Computed values

ZrNb$_{2}$N [P4/nmm] by DFT-HSE06 => calculated band gap 0.00 eV
Sc4C2SbP [P-6m2], Bi substituting for Sb, 1 in 4 by DFT-r2SCAN => density of states within about 0.4 eV of the Fermi level 0.214 states/eV per atom
Na2SrSnCl6 [R3], neutral Sr-on-Na antisite (site 1 of 2), 30-atom cell by OFR2 => calculated widest gap near the Fermi level 1.991 eV, calculated gap between filled and empty levels 1.094 eV
BaMg2Ge2, (100) film, about 9 Å thick, with Zn for the outermost Mg by DFT-HSE06 (remark: doubtful) => work function 3.34 eV
AuInTe$_{2}$(001) slab [I$\bar{4}$2m], d$_{slab}$ = 6.9 Å by MACE-MPA-0+D3(BJ) (machine-learned potential) => surface energy 0.25 J/m²
perovskite YCrO$_{3}$ by DFT-r2SCAN (remark: not the ground state) => volume 11.0 Å³ per atom
SrBaCdPbTe$_{4}$ [P$\bar{1}$] by DFT (LDA) (remark: doubtful: it includes the strain energy of another functional's geometry) => energy of formation -0.92 eV per atom
Ir2In3 [P-3m1], (0001) surface, 11.0 Å film by DFT-HSE06 (remark: doubtful: it includes the strain energy of another functional's geometry) => surface energy 1.12 J/m²
Ti3NbAl2C2 [P3m1], Hf substituting for Nb, 1 in 4 by DFT-PBEsol => density of states within about 0.4 eV of the Fermi level 0.396 states/eV per atom
CrFeSb$_{4}$(110) slab [P2/m], d$_{slab}$ = 8.3 Å by DFT-PBEsol => work function 4.54 eV
SrTa3O6 [R3m], K substituting for Sr, 1 in 5 by DFT-PBEsol => density of states within about 0.4 eV of the Fermi level 0.413 states/eV per atom
WIrRh(010) slab [P2$_{1}$/m], d$_{slab}$ = 8.7 Å by DFT-r2SCAN => work function 5.12 eV